Calculated properties

We ran HSE06 hybrid DFT on KTaS5 in P21/c and found that its calculated least direct gap is 2.50 eV, its calculated band gap with spin-orbit coupling is 2.42 eV and its calculated least direct gap with spin-orbit coupling is 2.49 eV.